Computed values

amorphous InGaZnO4 of low density (5.53 g/cm³), In atom (with a share of the trapped electrons; neighbours O at 2.07, 2.10, 2.13 and 2.15 Å; nearest metal In at 3.05 Å; 4.56 Å from the defect) at interstitial H (charge -1; as a hydroxyl; nearest metals Ga at 2.4 Å, Ga at 2.5 Å, Zn at 2.5 Å, Zn at 2.7 Å and In at 2.9 Å)
functional: r2SCAN ΔSCF
remark: not checked against measurements; a learned potential made the glass; metals trap two of the electrons, and in HSE06 such forms are almost never as stable as charge +1; includes a lasting rearrangement of the glass; without the cell's charged background, about 0.2 eV higher per unit of positive charge
indium 3d core-level binding energy minus its mean value in the film without defects: -0.10 eV

a-SiO$_2$ (4.1 OH/nm²), reaction O-H* + Hf(NO3)4 → O-Hf(NO3)3* + HNO3, 1.45 nm² cell, gas at 10 Pa
functional: transition-state theory on rev-vdW-DF2//r2SCAN+rVV10
remark: this method missed its lab check on sticking probabilities; one patch of a glass that a learned potential made; the slab has a lower form
Arrhenius activation energy for reaction from the adsorbed state (250 °C): 1.10 eV
common logarithm of the forward reaction rate coefficient (per second, from the adsorbed state) at 250 °C: 4.0
log10 of the reverse rate constant in s⁻¹ at 250 °C: 8.0
log10 of the reaction probability at 250 °C: -5.0